Formula; Symmetry; Method; Remark; Formation energy per atom [eV per atom]
V₃BC₃; No. 44; r²SCAN; -; -0.06
FeCoPt; No. 62; vdW-DF-cx; doubtful: it includes the strain energy of another functional's geometry; -0.06